compound & space group & functional & mean Sr Bader volume [Å³] & mean Rh Bader volume [Å³] & mean Zn Bader volume [Å³] \\
\hline
Sr$_{2}$Rh$_{5}$Zn$_{5}$ & Pmmm & r2SCAN meta-GGA & 17.7 & 20.7 & 14.0 \\